SrTeO4 [P21/c, No. 14] / r2SCAN+rVV10 / E_f: -2.02 eV per atom
monoclinic WMgO4, temperature: 300, grain: 20 / DFT-PBEsol / PBEsol phonon thermal conductivity in the c direction at 300 K from the Boltzmann transport equation: 9.54 W m⁻¹ K⁻¹
BaSiO3 [P212121] / a photodiode's simulation (drift-diffusion, with HSE06's gap and AMSET on r2SCAN's bands) (remark: for evenly absorbed light, since the calculation absorbs none) / photodiode 3 dB bandwidth: 0.13 GHz / photodiode saturation current density: 71.0 A/cm²
Bi4TeS2 [R-3m] / r2SCAN+rVV10 / E_f: -0.22 eV per atom